* aqueous cleavage of the Ge-O bond of Ge(GeH3)3-OGeH3 (a cluster model of germanium's native oxide) by acid hydrolysis with H3O⁺, with 3 extra explicit water molecules and 1 M etchant, via an associative route: ωB97M-V/C-PCM//B3LYP-D4 (remark: this method missed its lab check; the change with temperature is unreliable; rough, as its top isn't a saddle) decadic logarithm of the Eyring–Polanyi rate per bond in s⁻¹ at 80 °C with etchant at 1 mol dm⁻³ 3.9, decadic logarithm of the Eyring–Polanyi rate per bond in s⁻¹ at 160 °C with etchant at 1 mol dm⁻³ 3.9
* silicon (Si), complex of nickel at an interstitial site and substitutional indium, net spin moment: 0 μB for charge +1, 1 μB for charge 0: HISS (remark: a lower electronic state was found; such values missed their lab check) emission FWHM at 0 K for electron capture in charge state +1 0.14 eV
* bare Re(0001) substrate, ordered monolayer of the thiol C6H6S (R-SH → RS* + ½ H2, R = phenyl), molecular coverage 3.81 nm⁻², 2 per periodic cell: optB88-vdW on rev-vdW-DF2 geometries (remark: not checked against measurements; noisy by about 0.05 eV) substrate workfunction (WF) before SAM deposition 5.25 eV
* near-interface V_O–F defect in the o-Hf0.5Zr0.5O2(100)/a-SiO2 stack, a-SiO2 side of interface 1, d = 5.7 Å: r2SCAN meta-GGA (remark: one site in one model; not checked against measurements) binding energy (positive if bound) relative to interstitial F 5.9 Å into the amorphous SiO2 (Fermi level at the CBM of orthorhombic Hf0.5Zr0.5O2) 0.24 eV
* Mo(CO)6 on fluorinated wurtzite ZnO(10-10), surface F density 11.9 × 10¹⁴ cm⁻², intact molecule, surface coverage 0.75 nm^-2: ωB97M-V//r2SCAN+rVV10 (remark: not checked against measurements; the surface is metastable, as it has a lower form) ΔE_ads (negative means binding) -0.73 eV
* Mg-doped SiGe (F-43m, 7.3×10²⁰ cm⁻³, 3.12% of Ge sites substituted), neutral dopants arranged periodically in an ordered alloy, fixed undoped r2SCAN cell, without spin-orbit interaction: TASK on r2SCAN geometries (remark: not checked against measurements; its carriers are neither clearly free nor bound) conduction valley offset ΔE_L from the band edge (undoped host) 0.541 eV, change from undoped to doped in the band-edge-referenced energy of the L conduction valley 0.019 eV
* nitrided SiO2 on Si0.75Ge0.25(110) strained to Si, O atom (bonded to 2 Si at 1.61 to 1.64 Å with an angle of 159°; 3.1 Å from the defect's centre; 0.7 Å into the amorphous SiO2 from the interface) at a Si dangling bond (backed by two Si and one Ge) (charge 0; spin moment 1 μB; 0.7 Å into the Si0.75Ge0.25 from the interface) in a stack: PBEsol ΔSCF on HSE06 geometries (remark: atoms' shifts narrowly missed their lab check; one small model of the interface) initial-state component of the O 1s CLS vs. the same atom in the defect-free cell -0.02 eV, final-state contribution to the O 1s core-level shift relative to the same atom without the defect -0.02 eV
* oxygen at the Σ3 (111) coherent twin boundary with a [1-10] tilt axis in fcc iridium, solute coverage 1.3 atoms/nm²: r2SCAN meta-GGA (remark: this method missed its lab check) most negative segregation energy among the sites, from the most stable site in bulk Ir (negative = attractive) -0.19 eV
* monoclinic HfO2 (space group P21/c), Mg on Hf's site next to W on Hf's site, charge -2, spin 1, about C1 symmetry, nucleus: Hf with 7 O at 2.04 to 2.25 Å, 3.42 Å from the atom with the most spin: DD-PBE0 on HSE06 geometries (remark: hardly checked against measurements for such a metal; the isotropic part lacks core polarization) Hf-177 isotropic HFCC 8.13 MHz, ¹⁷⁷Hf anisotropic hyperfine parameter b (A∥ = a + 2b) 0.24 MHz
* amorphous InGaZnO_x (In/Ga/Zn molar ratio 3/1/1), O atom (bonded to 3 In; 3.72 Å from the defect) at an O vacancy with one H 3.4 Å away (charge -1; as H on metal; the missing O was bonded to 2 In, 1 Ga and 1 Zn; the metals nearest to the vacant site are In at 1.9 Å, In at 1.9 Å, In at 2.5 Å, Zn at 2.5 Å and Ga at 3.3 Å): r2SCAN meta-GGA (remark: not checked against measurements; a learned potential made the glass; metals trap two of the electrons, and in HSE06 such forms are almost never as stable as charge +1; without the cell's charged background, about 0.2 eV higher per unit of positive charge; with the core hole its sign may differ) initial-state oxygen 1s core-electron binding energy minus its mean value in the film without defects -0.24 eV, initial-state contribution to the O 1s binding energy shift, referenced to the same atom with no defect present -0.18 eV
* a-InGaZnO4, O atom (bonded to 1 In and 2 Ga; 3.49 Å from the defect) at interstitial H (charge +1; as a hydroxyl; nearest metals Ga at 2.5 Å, Ga at 2.5 Å, In at 2.8 Å, In at 2.8 Å and Ga at 3.2 Å): HSE06 on r2SCAN geometries (remark: such values missed their lab check; a learned potential made the glass; includes a lasting rearrangement of the glass) ¹⁷O C_Q 3.60 MHz
* the reaction SiH2Cl2* → SiHCl2* + H* on Si-terminated TaSi2(10-12) precovered with 9.2 Cl per nm², 1.53 nm² cell: rev-vdW-DF2 (remark: this method missed its lab check on clean surfaces' barriers; the layer has a lower arrangement that the search missed; the barrier may be too high, as the path starts above the reactants' lowest state; the surface itself rearranges; counts from the reactant's rearranged layer; the top may be too high, as its layer is in a higher form than the reactant's; may include a further rebuilding of the surface; the layer is metastable; it binds differently on the clean surface) E_TS(covered) − E_TS(clean), both relative to the gas phase 2.96 eV
* Hf(NEtMe)4 adsorbed on bare MgO(100), intact molecule, surface coverage 0.71 nm^-2: r2SCAN+rVV10 (remark: not checked against measurements) ΔE_ads (negative means binding) -1.77 eV
* TiSi2 (space group Cmcm), dissolved V, rich limits set by the pure elements or spontaneous vacancies, ignoring other compounds: RPBE on r2SCAN geometries (remark: not checked against measurements) activation energy for interstitial diffusion at equilibrium under Ti-rich conditions, referenced to the most stable site 4.79 eV, activation energy for interstitial diffusion at equilibrium under Si-rich conditions, referenced to the most stable site 5.36 eV
* amorphous InGaZnO_x (In/Ga/Zn molar ratio 2/3/1), O atom (bonded to 3 Ga at 1.82 to 1.96 Å), quenched structure 5, no defects: LAK on r2SCAN geometries (remark: such values missed their lab check; a learned potential made the glass) ¹⁷O C_Q 3.96 MHz
* aqueous-phase H2O2 oxidation of the Si(SiH3)(OH)2-SiH3 cluster model of Si at its Si-Si bond, concerted (one-step) oxidation with 1 M etchant and no further explicit water molecules: ωB97M-V/C-PCM//B3LYP-D4 (remark: this method missed its lab check; probably too high, as this functional overestimates saddles with a long O-O bond) ΔG_TS relative to separated reactants, 2 Si-O bond formations, Si-Si scission, O-O scission and H transfer, 25 °C 136.3 kJ mol⁻¹
* cation-deficient wurtzite Zn0.67Mg0.33O with 4.17% of cation sites vacant to compensate Ga on 8.33% of cation sites, zero stress, one Zn26Mg16Ga4O48 special quasirandom structure (SQS): DFT (PBEsol) (remark: not checked against measurements) a 3.250 Å, lattice constant c 5.118 Å
* germanium (Ge), substitutional silver, at the measured lattice, charge -2, spin 1/2, about Cs symmetry, nucleus: Ge with 4 Ge at 2.44 to 2.46 Å, 2.44 Å from the atom with the most spin, mean of 2 alike: PBEsol on HSE06 geometries (remark: probably depends on the cell's size; sensitive to the k-mesh) spin density integrated over the atom's Voronoi cell 0.028 electrons
* amorphous Ga-Zn-O with Ga:Zn = 1:1, H atom (neighbours Ga at 1.63 Å (which has 3 O), Ga at 2.03 Å (3 O); nearest O at 2.85 and 2.93 Å) at an O vacancy holding one H (charge 0; as H on metal; the missing O was bonded to 3 Ga; nearest metals Ga at 1.9 Å, Ga at 2.0 Å, Ga at 2.4 Å, Zn at 2.9 Å and Zn at 3.4 Å): r2SCAN meta-GGA (remark: not checked against measurements; a learned potential made the glass; it may ionize in a larger cell; this form is never the stable one in HSE06) ¹H a_iso -29.2 MHz, weakest principal hyperfine coupling to the hydrogen-1 nucleus 0.1 MHz, ¹H A-tensor principal value (middle by absolute value) -43.8 MHz, largest-magnitude eigenvalue of the ¹H hyperfine matrix -44.0 MHz
* amorphous In-Zn-O with In:Zn = 1:3, In atom (with a share of the trapped electrons; neighbours O at 2.14, 2.15, 2.26 and 2.42 Å; nearest metal In at 2.84 Å; 2.02 Å from the defect) at an O vacancy holding one H (charge -1; as H on metal; the missing O was bonded to 3 In and 1 Zn; nearest metals In at 1.6 Å, In at 2.0 Å, Zn at 2.3 Å, In at 2.7 Å and In at 3.6 Å): HSE06 on r2SCAN geometries (remark: such values missed their lab check, which had only other elements; a learned potential made the glass; it may ionize in a larger cell; metals trap two of the electrons, and in HSE06 such forms are almost never as stable as charge +1; the sign means little, as η is near 1) ¹¹⁵In NQCC (C_Q) 233 MHz, η (EFG) 0.88
* reaction Al(dmap)(CH3)2* → Al(CH3)2* + dmap* on Al/Cu-terminated η2-CuAl(001) (axes b < c < a), dmap: 1-dimethylamino-2-propoxide: rev-vdW-DF2 (remark: this method missed its lab check; the barrier may be too low, as DFT didn't follow the whole path) energy barrier for the surface reaction from the adsorbed initial state 1.04 eV, transition-state energy referenced to the vapor-phase reactant -0.87 eV
* As2Se3 (amorphous), reaction As-As + HCl → As-Cl + H-As of one molecule with one As-As bond, at one 2.53 Å bond picked for a low product, with the attacked As bonded to 2 Se and 1 As, and the leaving As to 1 Se and 2 As at angles of 85° and 95° to the bond: PBE0-D3(BJ) on r2SCAN+rVV10 geometries (remark: not checked against measurements; a learned potential made the glass) energy of the molecular precursor state relative to the gas-phase molecule plus the empty glass -0.07 eV
* cubic Ir-Al compound IrAl (space group Pm-3m, No. 221), gold diffusing by the vacancy mechanism, substituting for Ir, as a complex with a vacant Ir site: r2SCAN meta-GGA Bader charge on Au at the saddle point -1.67 e, Au magnetic moment at the saddle point 0 Bohr magnetons, relaxation volume ΔV_rel at the transition state 7.5 Å3, nearest gold-aluminum distance at the transition state 2.58 Å, nearest gold-iridium distance at the transition state 2.94 Å
* elementary step CH3CH2CH3* + * → CH3CH2CH2* + H* on Ni2Al3(10-11) with Al termination: harmonic transition-state theory on optB88-vdW//rev-vdW-DF2 (remark: the same calculation in rev-vdW-DF2 missed its lab check on barriers) 200 °C forward rate constant, log10(k/s⁻¹) 1.1, 300 °C forward rate constant, log10(k/s⁻¹) 2.9, 400 °C forward rate constant, log10(k/s⁻¹) 4.2, log10 of the reverse rate constant in s⁻¹ at 300 °C, per site at unit coverages -1.2, base-10 logarithm of the reactive sticking coefficient at 300 °C -8.8